La at the Ca position in pseudowollastonite (calcium metasilicate) in C2/c, no. 15 (site at 0 0 0, multiplicity 4, Wyckoff letter a) was studied in r2SCAN with HSE06 band edges (remark: further charges may be stable), where its unpaired-electron count n_unp at a net charge of +1 equals 0.00 and its unpaired-electron count n_unp at a net charge of 0 equals 1.
Within r2SCAN with HSE06 band edges, Eu at the K position in K₂Sn(NH₂)₆ in R-3, no. 148 (remark: further charges may be stable) is found to have an unpaired-electron count n_unp at a net charge of +2 of 6, an unpaired-electron count n_unp at a net charge of +1 of 7 and an unpaired-electron count n_unp at a net charge of 0 of 8.
Within r2SCAN with HSE06 band edges, the Zn interstitial in β-silicon nitride is found to have an unpaired-electron count n_unp at a net charge of +2 of 0.00, an unpaired-electron count n_unp at a net charge of +1 of 1, an unpaired-electron count n_unp at a net charge of 0 of 0.00 and an unpaired-electron count n_unp at a net charge of -2 of 0.00.
Within r2SCAN with HSE06 band edges, Cr at the Nb position in zeta-niobium pentoxide is found to have an unpaired-electron count n_unp at a net charge of +1 of 0.00, an unpaired-electron count n_unp at a net charge of 0 of 1, an unpaired-electron count n_unp at a net charge of -1 of 2 and an unpaired-electron count n_unp at a net charge of -2 of 3.
Within r2SCAN with HSE06 band edges, F at the O position in CsNaTiO₃ in Cmcm, no. 63 (at (0.29, 0, 0) on a 8e lattice site) is found to have an unpaired-electron count n_unp at a net charge of +1 of 0.00 and an unpaired-electron count n_unp at a net charge of 0 of 1.
S at the F position in calcium nitride fluoride in Fd-3m, no. 227 was studied in r2SCAN with HSE06 band edges (remark: further charges may be stable), where its unpaired-electron count n_unp at a net charge of 0 equals 1 and its unpaired-electron count n_unp at a net charge of -1 equals 0.00.
Fe at the Hf position in Bi₆HfO₈(PO₄)₂ in C2, no. 5 was studied in r2SCAN with HSE06 band edges (remark: further charges may be stable), where its unpaired-electron count n_unp at a net charge of 0 equals 4, its unpaired-electron count n_unp at a net charge of -1 equals 5 and its unpaired-electron count n_unp at a net charge of -2 equals 4.
Mn on In's site in zinc-blende InAs in F-43m was studied in r2SCAN+rVV10 with HSE06 band edges, where its unpaired-electron count n_unp at a net charge of 0 equals 4 and its unpaired-electron count n_unp at a net charge of -1 equals 5.
The Se vacancy in 3R-tungsten diselenide in R3m, no. 160 (site at 0 0 0.25, multiplicity 3, Wyckoff letter a) was studied in r2SCAN+rVV10 with HSE06 band edges, where its unpaired-electron count n_unp at a net charge of 0 equals 0.00 and its unpaired-electron count n_unp at a net charge of -1 equals 1.
As at the Ge position in ordered Ge₀.₂₅Si₀.₇₅ in P-4m2, no. 115 was studied in r2SCAN with HSE06 band edges, where its unpaired-electron count n_unp at a net charge of +1 equals 0.00 and its unpaired-electron count n_unp at a net charge of 0 equals 1.
Ge at the W position in tungstenite (tungsten disulfide) in P6₃/mmc, no. 194 was studied in r2SCAN+rVV10 with HSE06 band edges, where its unpaired-electron count n_unp at a net charge of -1 equals 1 and its unpaired-electron count n_unp at a net charge of -2 equals 0.00.
Within r2SCAN with HSE06 band edges, Cr at the In position in brownmillerite barium indate (4b position, fractional coordinates 0.25, 0.56, 0.03) (remark: further charges may be stable) is found to have an unpaired-electron count n_unp at a net charge of +3 of 0.00, an unpaired-electron count n_unp at a net charge of +2 of 1 and an unpaired-electron count n_unp at a net charge of +1 of 2.